DFT results

[CCSD(T)//ωB97X-D3(BJ)] gas-phase ion-pair formation e⁻ + HfMe(NMe2) → HfMe⁺ + NMe2⁻ + e⁻ (remark: not checked against measurements; the spin-orbit correction may lower a closed shell slightly too much): 0 K thermochemical limit for the reaction = 10.06 eV
[CCSD(T)//ωB97X-D3(BJ)] gas-phase dissociative ionization e⁻ + IrMe3 → IrMe2 + CH3⁺ + 2 e⁻ (remark: not checked against measurements): 0 K thermochemical limit for the reaction = 12.51 eV
[PBE0-D3(BJ)//ωB97X-D3(BJ)] electron-attachment-induced fragmentation of gaseous In(OAc) into OAc⁻ and a neutral indium atom (remark: not checked against measurements): 0 K thermochemical limit for the reaction = 1.15 eV
[PBE0-D3(BJ)//ωB97X-D3(BJ)] the gas-phase dissociative electron attachment e⁻ + YO(OH) → YO + OH⁻ (remark: not checked against measurements): 0 K thermochemical limit for the reaction = 2.88 eV
[PBE0-D3(BJ)//ωB97X-D3(BJ)] gas-phase reaction e + MnH(CO)2 → Mn(CO)2 + H⁺ + 2e (remark: not checked against measurements; a ground state's spin is unsure): 0 K thermochemical limit for the reaction = 15.91 eV
[B2GP-PLYP-D3(BJ)//ωB97X-D3(BJ)] gas-phase ion-pair process e⁻ + Ir(CO)(NO) → Ir(CO)⁺ + NO⁻ + e⁻ (remark: not checked against measurements): 0 K thermochemical limit for the reaction = 11.71 eV
[r2SCAN-D4//ωB97X-D3(BJ)] gas-phase dissociative electron attachment e⁻ + GaMe2Et → GaMe2⁻ + C2H5 (remark: not checked against measurements): 0 K thermochemical limit for the reaction = 1.85 eV
[PBE0-D3(BJ)//ωB97X-D3(BJ)] gas-phase dissociative ionization e⁻ + ScCl3(NHMe2) → ScCl3⁺ + HNMe2 + 2 e⁻ (remark: not checked against measurements): 0 K thermochemical limit for the reaction = 12.52 eV
[r2SCAN-D4//ωB97X-D3(BJ)] gas-phase dissociative ionization e⁻ + TaCl5(thf) → TaCl4(thf)⁺ + Cl + 2 e⁻, thf: tetrahydrofuran (remark: not checked against measurements): 0 K thermochemical limit for the reaction = 10.12 eV
[r2SCAN-D4//ωB97X-D3(BJ)] the gas-phase dissociative electron attachment e⁻ + AlMe2(CH2Ph) → AlMe2⁻ + CH2Ph (remark: not checked against measurements): 0 K thermochemical limit for the reaction = 2.04 eV
[r2SCAN-D4//ωB97X-D3(BJ)] reaction SbHF2(g) + e⁻ → SbHF⁺(g) + F(g) + 2e⁻ (remark: not checked against measurements): 0 K thermochemical limit for the reaction = 13.43 eV
[B2GP-PLYP-D3(BJ)//ωB97X-D3(BJ)] gas-phase ion-pair formation e⁻ + SnMe(OMe) → Sn(OMe)⁺ + CH3⁻ + e⁻ (remark: not checked against measurements): 0 K thermochemical limit for the reaction = 8.82 eV
[r2SCAN-D4//ωB97X-D3(BJ)] dissociative ionization of gaseous Pt(CO)2(PF3) by electron impact to give Pt(CO)(PF3) + CO⁺ + 2 e⁻ (remark: not checked against measurements): 0 K thermochemical limit for the reaction = 15.23 eV
[PBE0-D3(BJ)//ωB97X-D3(BJ)] formation of the In(OH)⁺/H⁻ ion pair in electron collisions with free InH(OH) molecules (remark: not checked against measurements): 0 K thermochemical limit for the reaction = 9.27 eV
[ωB97M-V//ωB97X-D3(BJ)] formation of the BF2(OH2)⁺/F⁻ ion pair in electron collisions with free BF3(OH2) molecules (remark: not checked against measurements): 0 K thermochemical limit for the reaction = 9.72 eV
[PBE0-D3(BJ)//ωB97X-D3(BJ)] the gas-phase dissociative electron attachment e⁻ + Zr(NMe2)(OH)2 → Zr(NMe2)(OH)⁻ + OH (remark: not checked against measurements): 0 K thermochemical limit for the reaction = 5.17 eV
[CCSD(T)//ωB97X-D3(BJ)] the gas-phase dissociative ionization e⁻ + CrBr2 → CrBr⁺ + Br + 2 e⁻ (remark: not checked against measurements): 0 K thermochemical limit for the reaction = 11.46 eV
[B2GP-PLYP-D3(BJ)//ωB97X-D3(BJ)] gas-phase reaction e + CoH2F → CoHF + H⁺ + 2e (remark: not checked against measurements; a ground state's spin is unsure; a species has a lower, rearranged form): 0 K thermochemical limit for the reaction = 14.28 eV
[B2GP-PLYP-D3(BJ)//ωB97X-D3(BJ)] formation of the GaBr2⁺/I⁻ ion pair in electron collisions with free GaBr2I molecules (remark: not checked against measurements): 0 K thermochemical limit for the reaction = 7.75 eV
[PBE0-D3(BJ)//ωB97X-D3(BJ)] gas-phase ion-pair process e⁻ + SnCl(NH2) → SnCl⁺ + NH2⁻ + e⁻ (remark: not checked against measurements): 0 K thermochemical limit for the reaction = 9.82 eV
[B2GP-PLYP-D3(BJ)//ωB97X-D3(BJ)] gas-phase dissociative electron attachment e⁻ + FeCpEt(CO) → FeEt(CO)⁻ + Cp (remark: not checked against measurements; the double hybrid and the other functionals disagree; a ground state's spin is unsure): 0 K thermochemical limit for the reaction = 3.28 eV
[PBE0-D3(BJ)//ωB97X-D3(BJ)] the gas-phase dissociative ionization e⁻ + WF3(OH) → WF2(OH) + F⁺ + 2 e⁻ (remark: not checked against measurements; a ground state's spin is unsure): 0 K thermochemical limit for the reaction = 22.70 eV
[PBE0-D3(BJ)//ωB97X-D3(BJ)] the gas-phase dissociative electron attachment e⁻ + GeMe3(SMe) → GeMe3 + SMe⁻ (remark: not checked against measurements): 0 K thermochemical limit for the reaction = 1.63 eV
[PBE0-D3(BJ)//ωB97X-D3(BJ)] gas-phase dissociative ionization e⁻ + Sn(vinyl)4 → Sn(vinyl)3⁺ + C2H3 + 2 e⁻ (remark: not checked against measurements): 0 K thermochemical limit for the reaction = 9.30 eV
[PBE0-D3(BJ)//ωB97X-D3(BJ)] gas-phase dissociative electron attachment e⁻ + BH(OEt) → BH + OEt⁻ (remark: not checked against measurements): 0 K thermochemical limit for the reaction = 3.79 eV
[CCSD(T)//ωB97X-D3(BJ)] gas-phase dissociative ionization e⁻ + GaMe2(OH) → GaMe(OH) + CH3⁺ + 2 e⁻ (remark: not checked against measurements): 0 K thermochemical limit for the reaction = 13.02 eV
[ωB97M-V//ωB97X-D3(BJ)] gas-phase dissociative electron attachment e⁻ + CH2NHMe → NHMe + CH2⁻, parent molecule: methylaminomethyl radical (remark: not checked against measurements): 0 K thermochemical limit for the reaction = 3.62 eV
[ωB97M-V//ωB97X-D3(BJ)] gas-phase dissociative ionization e⁻ + Ru(allyl)I(CO)3 → Ru(allyl)I(CO)2 + CO⁺ + 2 e⁻ (remark: not checked against measurements): 0 K thermochemical limit for the reaction = 15.56 eV
[B2GP-PLYP-D3(BJ)//ωB97X-D3(BJ)] gas-phase dissociative electron attachment e⁻ + Zr(NEtMe)4 → Zr(NEtMe)3⁻ + NEtMe (remark: not checked against measurements): 0 K thermochemical limit for the reaction = 3.73 eV
[r2SCAN-D4//ωB97X-D3(BJ)] the gas-phase dissociative electron attachment e⁻ + CF3CHFCF3 → i-C3F7⁻ + H, parent molecule: 1,1,1,2,3,3,3-heptafluoropropane (remark: not checked against measurements): 0 K thermochemical limit for the reaction = 1.73 eV
[B2GP-PLYP-D3(BJ)//ωB97X-D3(BJ)] gas-phase dissociative ionization e⁻ + CuCl(NCMe) → CuCl + MeCN⁺ + 2 e⁻, NCMe: acetonitrile (remark: not checked against measurements): 0 K thermochemical limit for the reaction = 13.96 eV
[r2SCAN-D4//ωB97X-D3(BJ)] gas-phase dissociative ionization e⁻ + Si(allyl)Me3 → SiMe3⁺ + allyl + 2 e⁻ (remark: not checked against measurements): 0 K thermochemical limit for the reaction = 9.18 eV